Computed values

Co₂SbAs in P-6m2, no. 187; DFT-r2SCAN; net magnetic moment μ 0.00 μ_B/atom
PdPt₂CdIn₂ in Cmmm, no. 65; r2SCAN+rVV10; net magnetic moment μ 0.00 μ_B/atom